## Mg2Ir4In2B (space group No. 139)
r2SCAN results
bare conduction-electron plasma energy Ep: 5.40 eV
minimum unscreened plasma energy over polarizations: 4.82 eV
lowest plasmon energy ħω_pl: 15.03 eV
solar absorptivity of the opaque material: 46 %
visible light transmittance of a 10 nm film: 30 %
width of the energy range where the principal components of Re ε differ in sign: 0.00 eV

## La3Pt8Bi (space group R3m)
r2SCAN results
bare conduction-electron plasma energy Ep: 2.05 eV
minimum unscreened plasma energy over polarizations: 1.99 eV
lowest plasmon energy ħω_pl: 11.81 eV
solar absorptivity of the opaque material: 44 %
visible light transmittance of a 10 nm film: 19 %
width of the energy range where the principal components of Re ε differ in sign: 0.00 eV

## La2Y2Ag (space group No. 139)
r2SCAN results
bare conduction-electron plasma energy Ep: 3.56 eV
minimum unscreened plasma energy over polarizations: 2.33 eV
lowest plasmon energy ħω_pl: 10.89 eV
−Re(ε)/Im(ε) at a wavelength of 633 nm: 0.19
solar absorptivity of the opaque material: 39 %
visible light transmittance of a 10 nm film: 22 %

## La3Si2 (space group No. 71)
r2SCAN results
bare conduction-electron plasma energy Ep: 2.67 eV
minimum unscreened plasma energy over polarizations: 2.04 eV
lowest plasmon energy ħω_pl: 12.48 eV
−Re(ε)/Im(ε) at a wavelength of 633 nm: 0.04
solar absorptivity of the opaque material: 46 %
visible light transmittance of a 10 nm film: 29 %

## Zr2O (space group No. 136)
r2SCAN results
bare conduction-electron plasma energy Ep: 3.96 eV
lowest plasmon energy ħω_pl: 8.19 eV
solar absorptivity of the opaque material: 50 %
visible light transmittance of a 10 nm film: 25 %
width of the energy range where the principal components of Re ε differ in sign: 0.00 eV
average interband contribution to Im(ε) in the 800–2500 nm range: 19

## Sc5MgPt6 (space group Immm)
r2SCAN results
bare conduction-electron plasma energy Ep: 5.95 eV
minimum unscreened plasma energy over polarizations: 5.53 eV
lowest plasmon energy ħω_pl: 11.95 eV
−Re(ε)/Im(ε) at a wavelength of 633 nm: 1.3
solar absorptivity of the opaque material: 31 %
visible light transmittance of a 10 nm film: 55 %

## Nb2VMo3 (space group No. 123)
r2SCAN results
bare conduction-electron plasma energy Ep: 7.69 eV
minimum unscreened plasma energy over polarizations: 7.01 eV
lowest plasmon energy ħω_pl: 11.23 eV
−Re(ε)/Im(ε) at a wavelength of 633 nm: 0.05
solar absorptivity of the opaque material: 32 %
visible light transmittance of a 10 nm film: 16 %

## Y2PtAg3 (space group No. 25)
r2SCAN results
bare conduction-electron plasma energy Ep: 4.66 eV
minimum unscreened plasma energy over polarizations: 3.76 eV
lowest plasmon energy ħω_pl: 10.54 eV
−Re(ε)/Im(ε) at a wavelength of 633 nm: 0.77
solar absorptivity of the opaque material: 35 %
visible light transmittance of a 10 nm film: 41 %

## AgBi2GeTe4 (space group No. 10)
r²SCAN+rVV10 results
bare conduction-electron plasma energy Ep: 5.46 eV
minimum unscreened plasma energy over polarizations: 5.17 eV
lowest plasmon energy ħω_pl: 6.00 eV
−Re(ε)/Im(ε) at a wavelength of 633 nm: 0.30
solar absorptivity of the opaque material: 30 %
visible light transmittance of a 10 nm film: 9 %

## Sc3Ni2RhSn3 (space group No. 189)
r2SCAN results
bare conduction-electron plasma energy Ep: 2.99 eV
minimum unscreened plasma energy over polarizations: 1.22 eV
lowest plasmon energy ħω_pl: 15.28 eV
solar absorptivity of the opaque material: 48 %
visible light transmittance of a 10 nm film: 19 %
width of the energy range where the principal components of Re ε differ in sign: 0.45 eV

## ScCo4Al (space group No. 216)
r2SCAN results
bare conduction-electron plasma energy Ep: 3.49 eV
lowest plasmon energy ħω_pl: 15.83 eV
−Re(ε)/Im(ε) at a wavelength of 633 nm: 0.31
solar absorptivity of the opaque material: 36 %
visible light transmittance of a 10 nm film: 24 %
average interband contribution to Im(ε) in the 800–2500 nm range: 53

## Pd5InSe2 (space group No. 139)
r²SCAN+rVV10 results
bare conduction-electron plasma energy Ep: 2.94 eV
minimum unscreened plasma energy over polarizations: 1.87 eV
lowest plasmon energy ħω_pl: 4.61 eV
transparency window width above the plasmon energy: 0.00 eV
−Re(ε)/Im(ε) at a wavelength of 633 nm: 0.24
solar absorptivity of the opaque material: 41 %

## CaAg2 (space group No. 227)
r2SCAN results
bare conduction-electron plasma energy Ep: 5.22 eV
lowest plasmon energy ħω_pl: 8.59 eV
−Re(ε)/Im(ε) at a wavelength of 633 nm: 3.3
solar absorptivity of the opaque material: 17 %
visible light transmittance of a 10 nm film: 60 %
average interband contribution to Im(ε) in the 800–2500 nm range: 30

## Fe6NiIr (space group No. 65)
r2SCAN results
bare conduction-electron plasma energy Ep: 4.90 eV
minimum unscreened plasma energy over polarizations: 4.59 eV
lowest plasmon energy ħω_pl: 15.37 eV
−Re(ε)/Im(ε) at a wavelength of 633 nm: 0.11
solar absorptivity of the opaque material: 37 %
visible light transmittance of a 10 nm film: 22 %

## Ba3Pt7Sn2 (space group No. 166)
r2SCAN results
bare conduction-electron plasma energy Ep: 3.48 eV
minimum unscreened plasma energy over polarizations: 2.44 eV
lowest plasmon energy ħω_pl: 11.32 eV
−Re(ε)/Im(ε) at a wavelength of 633 nm: 0.29
solar absorptivity of the opaque material: 41 %
visible light transmittance of a 10 nm film: 30 %

## Sc10C3Sb4 (space group No. 139)
r2SCAN results
bare conduction-electron plasma energy Ep: 2.99 eV
minimum unscreened plasma energy over polarizations: 1.86 eV
lowest plasmon energy ħω_pl: 15.91 eV
solar absorptivity of the opaque material: 55 %
visible light transmittance of a 10 nm film: 48 %
width of the energy range where the principal components of Re ε differ in sign: 0.00 eV